Simulation summary

An In atom (in C2H6InO3; bonded to 2 O and C, and to 2 O of the surface) of the adsorbed product of the step O-InMe2* + O3 → O-InMe(OOOMe)* (earlier: InMe3 binds at O-H and loses Me as CH4) on α-cristobalite SiO2(101) with 4.9 single silanols per nm² (coverage 0.61 per nm²) was studied in HSE06 ΔSCF on r2SCAN+rVV10 geometries (remark: not checked against measurements; the product may have lower forms), where its BE(In 3d5/2) − BE(In 3d5/2, In bonded to 3 C in gaseous InMe3) equals 0.56 eV. A surface In atom (bonded to 6 O; 3.7 Å below the adsorbate-free surface's top heavy atom) beside reacted InEt3 (split into C4H10In (on O) and C2H5 (on In)) on clean amorphous InGaZnO4 surface (areal coverage of 0.86 per square nanometer) was studied in HSE06 ΔSCF on r2SCAN+rVV10 geometries (remark: its lab check passed, but had no case like this; one small patch, and a learned potential made the glass; other products may be lower), where its EB(In 3d5/2) − EB(substrate In 3d5/2) equals 0.08 eV. Within r2SCAN ΔSCF on r2SCAN+rVV10 geometries, a surface In atom (bonded to 4 O, and to Cl of the adsorbate; 1.0 Å below the adsorbate-free surface's top heavy atom) beside reacted MoO2Cl2 (split into ClMoO2 (on In and O) and Cl (on In)) on adsorbate-free In2O3(111) in the bixbyite structure (areal coverage of 0.56 per square nanometer) (remark: its lab check passed, but had no case like this; other products may be lower) is found to have an EB(In 3d5/2) − EB(substrate In 3d5/2) of 0.56 eV, an initial-state component of the In 3d5/2 binding energy shift with respect to the substrate line of 0.49 eV and an In 3d5/2 final-state shift vs. the substrate line of 0.07 eV. An In atom (bonded to 3 C, and to N of the surface) of intact adsorbed InMe3 on amorphous Si3N4 bearing 4.3 NH2 groups and 4.3 NH groups per square nanometer (areal coverage of 0.86 per square nanometer) was studied in HSE06 ΔSCF on r2SCAN+rVV10 geometries (remark: not checked against measurements; one small patch, and a learned potential made the glass; the surface is metastable, as it has a lower form; at best metastable, as a reacted form is lower), where its BE(In 3d5/2) − BE(In 3d5/2, In bonded to 3 C in gaseous InMe3) equals -2.63 eV.